DFT results

WMoCo2 (space group Cmmm)
functional: vdW-DF2
formation energy: 0.0 eV per atom